Calculated properties

Formula & Functional & Remark & Calculated Tauc gap [eV] \\
\hline
amorphous Ge–Sb–Te (10 at.% Ge, 36 at.% Sb and 54 at.% Te) & r2SCAN with HSE06's shift & a learned potential made the glass; this method failed a lab check: Tauc gap, between like materials & 0.616 \\